Simulation summary

Formula & Case & Method & Remark & Increase in Gibbs energy at 25 °C across the pair of points setting the barrier in ωB97M-V [kJ/mol] \\
\hline
the aqueous oxidation of the Si-Si bond of SiH-Si at a corner of a ten-atom cage cut from silicon and capped with H, as on a (111) face (a cluster model of silicon) by H2O2 with HF & 3 further explicit waters, etchant at 1 mol/L, its parts already together, one-step oxidation & B3LYP-D4/C-PCM & this method missed its lab check & 129.9 \\